tetragonal NaGdMo$_{2}$O$_{8}$ (I-4) by DFT (r2SCAN) → CBM effective mass 2.30 m₀
rhombohedral Y$_{3}$Ni$_{7}$B$_{2}$ (R-3m) by DFT (r2SCAN) → product of resistivity and electron mean free path along the least favourable axis 18.4 ×10⁻¹⁶ Ω m²
tetragonal VSe$_{2}$O$_{6}$ (P4cc) by r²SCAN+U → NN V–O separation 1.61 Å, NN Se–O separation 1.65 Å
C6PF15 (R-3) by r²SCAN+rVV10 → formation energy per atom -1.57 eV atom⁻¹
SrTiSn3 (P63/mmc), 119Sn Mössbauer spectrum by DFT (r2SCAN) → isomer shift at Sn nuclei (CaSnO$_{3}$ or SnO$_{2}$ standard) 2.06 mm/s, Sn quadrupole splitting -0.62 mm/s, V$_{zz}$(Sn) 6.71 ×10²¹ V/m²
monoclinic Sr$_{2}$VS$_{4}$ (P2$_{1}$/m) by r²SCAN+rVV10 shifted to the HSE06 gap → 589 nm refractive index along an indicatrix axis inclined at 50° to a 2.29, principal refractive index at 589 nm (29° from b) 2.34, refractive index at 589 nm at 32° to the c axis 2.92
orthorhombic NbCoP$_{2}$ (Pnma) by DFT (r2SCAN) → V$_{zz}$(Nb) -2.62 ×10²¹ V/m², η of the EFG at Nb 0.84, magnitude of C$_{Q}$(Nb) 20.3 MHz, highest nuclear quadrupole resonance frequency of niobium 3.18 MHz, V$_{zz}$(Co) -1.42 ×10²¹ V/m², η of the EFG at Co 0.16
GeO2 (C2) by r²SCAN shifted to the HSE06 gap → threshold energy for direct absorption of 1 per micrometer 5.74 eV, computed onset energy in excess of the band gap E$_{g}$ 0.36 eV, threshold energy for direct absorption of 10 per micrometer 6.34 eV, α$_{dir}$(589 nm) 0.00 per μm, limiting efficiency of a 0.5-micrometre-thick solar cell based on the direct absorption spectrum 0.0 %
Zr3Ni (Cmcm) by DFT (r2SCAN) → bulk modulus K 107 GPa
monoclinic NaBaBS$_{3}$ (C2/m) by DFT (r2SCAN) → energy spacing of the two uppermost valence bands 0.06 eV
cubic CaLaAgAl (F-43m) by DFT (r2SCAN) → average QTAIM atomic volume of Ca 15.1 Å3, average QTAIM atomic volume of La 25.8 Å3, average QTAIM atomic volume of Ag 31.7 Å3, average QTAIM atomic volume of Al 35.0 Å3
monoclinic TlScCl$_{4}$ (P2/c) by r²SCAN+rVV10 → electron density-of-states effective mass 5.5 m₀, effective DOS N$_{c}$ (T = 300 K) 3.3e+20 per cm³, energy of the next conduction band above the lowest one 0.00 eV, effective mass of a hole (m*$_{h}$) 1.3 m₀, valence-band density-of-states effective mass 1.8 m₀, valence band effective density of states N$_{v}$ at 300 K 5.8e+19 per cm³